First-principles data

| crystal | symmetry | system | method | result |
|---|---|---|---|---|
| HgPb<sub>2</sub>O<sub>2</sub>Cl<sub>2</sub> | #12 | - | rev-vdW-DF2 | calculated density 7.74 g/cm^3 |
| TiCu<sub>4</sub>Te<sub>4</sub> | #121 | temperature: 300 | r²SCAN | r2SCAN BTE lattice thermal conductivity along c at 300 K 3.30 W/m·K |